Relaxed structures from a DFT study of SiH3 adsorbed on Si-terminated MnP-type RhSi(011) (axes b < a < c) precovered with 8.8 Cl per nm²

They can include metastable forms and reference structures, such as a clean host or a free molecule. Learned potentials proposed many of the starting structures, and made any amorphous part.

A slab (Cl14H3Rh48Si49), relaxed in rev-vdW-DF2 with the first 48 atoms held:
114
Lattice="13.2151 0 0 -5.5688 11.9845 0 0 0 22.5" pbc="T T F"
Si 12.645 1.027 6
Si 5.431 1.414 6
Si 7.949 4.023 6
Si 0.735 4.41 6
Si 3.253 7.019 6
Si 9.255 7.406 6
Si -1.443 10.016 6
Si 4.559 10.403 6
Rh 10.353 0.718 6.726
Rh 1.421 2.201 6.726
Rh 5.657 3.714 6.726
Rh 9.94 5.197 6.726
Rh 0.961 6.71 6.726
Rh 5.244 8.194 6.726
Rh -3.735 9.707 6.726
Rh 0.548 11.19 6.726
Rh 3.475 0.243 6.992
Rh 7.711 1.756 6.992
Rh -1.221 3.239 6.992
Rh 3.015 4.752 6.992
Rh 7.298 6.235 6.992
Rh -1.681 7.748 6.992
Rh 2.602 9.231 6.992
Rh 6.838 10.744 6.992
Si 3.701 2.543 7.718
Si 9.702 2.93 7.718
Si -0.995 5.539 7.718
Si 5.006 5.926 7.718
Si 7.524 8.535 7.718
Si 0.31 8.922 7.718
Si 2.828 11.531 7.718
Si -4.386 11.918 7.718
Si 0.161 2.173 8.795
Si 6.162 2.559 8.795
Si 8.68 5.169 8.795
Si 1.466 5.556 8.795
Si 3.984 8.165 8.795
Si -3.23 8.552 8.795
Si -0.712 11.161 8.795
Si 5.289 11.548 8.795
Rh 6.848 0.35 9.521
Rh 11.084 1.863 9.521
Rh 2.152 3.346 9.521
Rh 6.388 4.859 9.521
Rh -2.544 6.343 9.521
Rh 1.692 7.856 9.521
Rh 5.975 9.339 9.521
Rh -3.004 10.852 9.521
Rh 3.373 10.403 9.745
Rh 4.232 1.396 9.777
Rh 8.449 2.935 9.787
Rh -0.465 4.404 9.791
Rh 3.741 5.913 9.75
Rh 8.056 7.398 9.798
Rh -0.946 8.922 9.795
Rh 7.57 11.922 9.784
Si 9.103 0.722 10.498
Si 1.95 1.078 10.504
Si 4.422 3.717 10.459
Si 10.483 4.061 10.523
Si -0.264 6.715 10.549
Si 5.767 7.05 10.506
Si 8.218 9.716 10.511
Si 1.099 10.052 10.478
Si 5.645 0.387 11.588
Si 11.617 0.804 11.598
Si 0.93 3.418 11.616
Si 6.95 3.788 11.586
Si 9.493 6.396 11.606
Si 2.234 6.805 11.634
Si 4.726 9.349 11.644
Si -2.468 9.776 11.598
Rh 2.412 9.116 12.211
Rh 3.33 0.092 12.281
Rh 7.615 1.569 12.281
Rh -1.355 3.084 12.332
Rh 2.924 4.543 12.285
Rh 7.18 6.067 12.307
Rh -1.755 7.576 12.336
Rh 6.727 10.555 12.279
Rh 4.996 2.603 12.446
Rh 4.515 7.091 12.445
Rh 0.671 1.135 12.462
Rh 9.223 4.139 12.489
Rh 8.808 8.594 12.487
Rh -0.2 10.145 12.456
Rh 4.113 11.586 12.465
Rh 0.313 5.607 12.616
Si 9.805 1.943 13.331
Si 2.754 2.263 13.313
Si 5.143 4.904 13.285
Si 0.509 8.008 13.349
Si 6.538 8.215 13.315
Si -4.298 10.943 13.326
Si 1.908 11.171 13.344
Si -1.946 5.233 13.397
H 0.363 5.205 14.26
Cl 6.361 1.925 14.364
Cl -0.415 2.16 14.411
Cl 8.026 5.107 14.39
Si 2.086 5.308 14.37
Cl -3.022 7.982 14.402
Cl 5.493 10.952 14.37
Cl -1.353 11.101 14.366
H 2.608 6.663 14.705
Cl 9.709 1.934 15.39
Cl 2.831 2.067 15.375
Cl 5.002 4.932 15.368
Cl 0.374 8.044 15.429
Cl 6.477 8.108 15.379
Cl -4.414 10.937 15.387
Cl 1.98 11.089 15.403
Cl -2.018 5.139 15.469
H 1.985 4.514 15.618

A slab (Cl14H3Rh48Si49), relaxed in rev-vdW-DF2 with the first 48 atoms held:
114
Lattice="13.2151 0 0 -5.5688 11.9845 0 0 0 22.5" pbc="T T F"
Si 12.645 1.027 6
Si 5.431 1.414 6
Si 7.949 4.023 6
Si 0.735 4.41 6
Si 3.253 7.019 6
Si 9.255 7.406 6
Si -1.443 10.016 6
Si 4.559 10.403 6
Rh 10.353 0.718 6.726
Rh 1.421 2.201 6.726
Rh 5.657 3.714 6.726
Rh 9.94 5.197 6.726
Rh 0.961 6.71 6.726
Rh 5.244 8.194 6.726
Rh -3.735 9.707 6.726
Rh 0.548 11.19 6.726
Rh 3.475 0.243 6.992
Rh 7.711 1.756 6.992
Rh -1.221 3.239 6.992
Rh 3.015 4.752 6.992
Rh 7.298 6.235 6.992
Rh -1.681 7.748 6.992
Rh 2.602 9.231 6.992
Rh 6.838 10.744 6.992
Si 3.701 2.543 7.718
Si 9.702 2.93 7.718
Si -0.995 5.539 7.718
Si 5.006 5.926 7.718
Si 7.524 8.535 7.718
Si 0.31 8.922 7.718
Si 2.828 11.531 7.718
Si -4.386 11.918 7.718
Si 0.161 2.173 8.795
Si 6.162 2.559 8.795
Si 8.68 5.169 8.795
Si 1.466 5.556 8.795
Si 3.984 8.165 8.795
Si -3.23 8.552 8.795
Si -0.712 11.161 8.795
Si 5.289 11.548 8.795
Rh 6.848 0.35 9.521
Rh 11.084 1.863 9.521
Rh 2.152 3.346 9.521
Rh 6.388 4.859 9.521
Rh -2.544 6.343 9.521
Rh 1.692 7.856 9.521
Rh 5.975 9.339 9.521
Rh -3.004 10.852 9.521
Rh 8.448 2.953 9.735
Rh 4.221 1.388 9.752
Rh -0.471 4.403 9.788
Rh 3.747 5.928 9.803
Rh 8.054 7.399 9.786
Rh -0.949 8.916 9.784
Rh 3.363 10.395 9.788
Rh 7.567 11.919 9.783
Si 9.095 0.743 10.472
Si 1.943 1.086 10.492
Si 4.403 3.71 10.48
Si 10.468 4.063 10.511
Si -0.284 6.71 10.541
Si 5.77 7.059 10.513
Si 8.215 9.717 10.508
Si 1.083 10.07 10.493
Si 5.666 0.453 11.64
Si 11.616 0.8 11.595
Si 0.921 3.431 11.609
Si 6.918 3.762 11.638
Si 9.467 6.385 11.593
Si 2.204 6.787 11.624
Si 4.759 9.375 11.595
Si -2.469 9.766 11.58
Rh 3.343 0.099 12.227
Rh 7.687 1.566 12.185
Rh -1.363 3.079 12.312
Rh 7.162 6.081 12.278
Rh -1.791 7.563 12.323
Rh 2.457 9.107 12.312
Rh 6.733 10.553 12.298
Rh 4.965 2.643 12.443
Rh 2.87 4.548 12.373
Rh -0.22 10.123 12.424
Rh 0.681 1.128 12.47
Rh 9.201 4.13 12.474
Rh 4.481 7.118 12.488
Rh 8.817 8.609 12.48
Rh 4.128 11.597 12.461
Rh 0.278 5.649 12.63
Si 2.73 2.238 13.294
Si 5.101 4.92 13.337
Si 6.58 8.217 13.326
Si -4.291 10.944 13.334
Si 1.842 11.348 13.283
Si 9.746 1.948 13.351
Si -1.99 5.222 13.388
Si 0.41 8.011 13.353
H 0.194 5.262 14.278
Cl -1.396 11.061 14.316
Cl -0.471 2.111 14.398
Cl 7.996 5.094 14.367
Cl -3.045 7.962 14.398
Cl 3.417 8.282 14.39
Cl 5.498 10.992 14.379
Si 1.845 4.993 14.483
H 2.366 6.15 15.234
Cl 3.102 1.947 15.323
Cl 1.736 11.429 15.342
Cl 9.654 1.966 15.41
H 1.487 3.926 15.443
Cl 5.052 4.821 15.416
Cl 0.295 8.098 15.422
Cl 6.625 8.118 15.389
Cl -4.407 10.963 15.396
Cl -2.071 5.12 15.465
